Computed values

reaction CH3OH* → CH3* + OH* on Ru(0001) precovered with 1.3 dmbd per nm², 1.59 nm² cell, dmbd: 2,3-dimethylbutadiene by rev-vdW-DF2 (remark: this method missed its lab check on clean surfaces' barriers; only an estimate, as no saddle converged; the clean surface's cell may differ in width) -> transition-state energy relative to that on the clean surface, both referenced to the gas phase -0.34 eV
gallium arsenide, selenium atom occupying an arsenic lattice site adjacent to a gallium monovacancy, charge -2, atom: Se with 3 Ga at 2.48 Å, part of the defect by r²SCAN ΔSCF (remark: such values missed their lab check, which had only other elements; one k-point can split like atoms by about 0.3 eV) -> Se 3d core-level binding energy shift relative to substitutional Se on the As site in charge state +1 -1.19 eV, Se 3d BE shift due to initial-state effects, relative to the Se-on-As defect at q = +1 -1.27 eV, Se 3d XPS shift due to final-state effects (referenced to selenium substituting for arsenic in the +1 charge state) 0.08 eV
self-trapped holes (a peroxide at charge +2) in amorphous In-Ga oxide (In:Ga = 1:5) by HISS (remark: a learned potential made the glass; not checked against measurements, and a related check on crystals missed) -> std. dev. of the (+2/0) CTL over VBM sites 0.17 eV, s.d. across sites at the valence band maximum of the transition energy level ε(+2/0), with the VBM as the energy zero 0.13 eV
threefold-coordinated Si atom with one dangling bond and three N neighbours, near the interface between Si3N4 and the polar faces of Al0.25Ga0.75N, 1.0 Å into the amorphous Si3N4 from interface 2, the N face, (000-1), of Al0.25Ga0.75N against Si3N4, total charge 0, reaction: Si-H + H′2 → Si-H′ + HH′ by HSE06 + transition-state theory with a kT/h prefactor (remark: one path at one site in one model; not checked against measurements) -> common logarithm of the forward rate coefficient in s⁻¹, with zero-point correction, at 125 °C -8.9, common logarithm of the forward rate coefficient in s⁻¹, with zero-point correction, at 400 °C 0.2, log10 k_r (s⁻¹, ZPE-corrected, T = 125 °C) -17.8, log10 k_r (s⁻¹, ZPE-corrected, T = 400 °C) -5.0
monoclinic zirconia (P21/c, monoclinic), nitrogen atom occupying an oxygen lattice site, O site with 3 Zr ligands, mean bond length 2.09 Å, net spin moment 1 μB when the charge is +4 and 0 μB when it is +3, metastable geometry at charge +3 by HSE06 (remark: it has rearranged away from the named sites; one charge is never the lowest (negative U); other motions may carry the capture; such barriers missed their lab check, and real ones can be far lower) -> Marcus-theory energy barrier to electron capture, initial charge +4 0.41 eV
AlMe2(OiPr) adsorbed on fluorinated rutile SnO2(110), with 4.7 terminal F and 4.7 bridging F per nm², molecular adsorption, coverage 0.78 nm⁻² by r²SCAN+rVV10 (remark: the gap nearly closes, so it's sensitive to the cell and method; at best metastable, as a reacted form is lower in r2SCAN+rVV10) -> min. d(O–Sn), adsorbate O to surface Sn 2.22 Å, min. d(Al–F), adsorbate Al to surface F 1.83 Å, largest Al-O bond length change upon adsorption 0.146 Å, largest C-O bond length change upon adsorption 0.084 Å, largest Al-C bond length change upon adsorption 0.027 Å
sapphire (alumina), carbon atom occupying an oxygen lattice site adjacent to a nitrogen atom occupying an oxygen lattice site, defect charge +2, C1 point symmetry by r²SCAN -> d(C–N) at the defect 1.412 Å, total spin magnetic moment 1 μB
Ge(110) covered by 1 ML H (one per top Ge atom), etch step (*Ge)(*GeH)2Ge• + HF(g) → (*Ge)(*GeH)2GeF + H(g) (the dangling bond taking F from HF), cell area 1.36 nm² by r²SCAN+rVV10 -> zero-point correction to ΔE_r, non-interacting reactants to non-interacting products -0.20 eV
ferroelectric lithium tantalate (R3c, rhombohedral), molybdenum atom occupying a lithium lattice site, atoms exchanged with reservoirs of the pure elements by HSE06 (remark: a hybrid suits this metal reservoir poorly; not checked against measurements) -> formation energy with the Fermi level at midgap 0.65 eV, stable charge state q at midgap E_F 4 e
amorphous Ga-Zn oxide (Ga:Zn = 1:2), O atom (bonded to 4 Zn; 2.69 Å from the defect) at interstitial H (charge -1; as a hydroxyl; nearest metals Zn at 2.4 Å, Zn at 2.5 Å, Zn at 2.6 Å, Zn at 2.6 Å and Ga at 3.2 Å) by HSE06 on r²SCAN geometries (remark: such values missed their lab check; a learned potential made the glass; metals trap two of the electrons, and in HSE06 such forms are almost never as stable as charge +1; includes a lasting rearrangement of the glass; the sign means little, as η is near 1) -> ¹⁷O quadrupolar coupling constant C_Q -2.91 MHz
the aqueous cleavage of the Si-Si bond of SiH-Si at a corner of a ten-atom cage cut from silicon and capped with H, as on a (111) face (a cluster model of silicon) by acid hydrolysis with H3O⁺, 3 further explicit waters, etchant at 1 mol/L, direct path with no adduct by ωB97M-V/SMD//B3LYP-D4 (remark: this method missed its lab check; probably too high, as the hydronium must stay beside the bond) -> overall free-energy barrier ΔG‡ (25 °C, largest climb from the reactants or any earlier minimum) 194.2 kJ/mol, log10(k_Eyring/s⁻¹) per bond at 25 °C with 1 mol/L etchant -21.2, decimal logarithm of the second-order Eyring rate coefficient per bond in dm³ mol⁻¹ s⁻¹ at 25 °C and infinite dilution -21.2
clean GaP(001)-2×4 with mixed dimers, reaction AsH2C(CH3)3(g) → AsHC(CH3)3* + H* (dissociative adsorption; AsHC(CH3)3 goes to the Ga atom and H to the P atom) at the two atoms of one dimer (bare Ga and bare P), simulation cell of area 2.36 nm² by HSE06-D3(BJ)//r²SCAN+rVV10 (remark: r2SCAN+rVV10 missed its lab check on barriers) -> transition-state energy above the adsorbed reactants 0.94 eV, transition-state energy relative to the separated reactants -0.09 eV, reverse barrier 1.20 eV
hafnon (hafnium silicate), bismuth atom occupying a hafnium lattice site, 0 charge state, electron spin 1/2, approximately tetragonal (D_2d) center by HSE06 -> total spin-up minus spin-down population of the Bi atoms 0.27 electrons, total spin-up minus spin-down population of the Hf atoms -0.01 electrons, total spin-up minus spin-down population of the O atoms 0.72 electrons, total spin-up minus spin-down population of the Si atoms 0.02 electrons
heterostructure of monolayer SnS2 on polar monolayer CuBiP2S6, polar layer strained into a √3×√3 on 1×1 coincidence cell at 30° rotation, with both its copper side and its dipole facing SnS2 by rev-vdW-DF2 (remark: not checked against measurements; this method probably binds layers somewhat too strongly) -> E_b 17.35 meV/Å²
otherwise clean AlAs(110), reaction H* + H* → H2(g) (recombinative desorption) at two bonded surface atoms (Al-H and As-H), 1.36 nm² cell by r²SCAN+rVV10 (remark: its k-points omit Γ, so the gap may be too wide) -> E_LUMO − E_vac of the slab after reaction, with any gaseous byproduct removed -3.96 eV
aqueous [Fe(C3H4N2)2(OH)(H2O)3]²⁺, octahedral, sextet, ligand bound by 2 ring N, protonated at ring N ×2; ligand, in any protonation state: imidazole by B3LYP-D4/C-PCM with 12 explicit outer waters -> ⟨r(Fe–N_ring)⟩ 2.105 Å, ⟨r(Fe–O_OH)⟩ 1.883 Å, average Fe–O distance to the coordinated water molecules 2.119 Å, number of hydrogen bonds donated to outer-sphere water molecules 8, count of accepted hydrogen bonds from outer-sphere water 2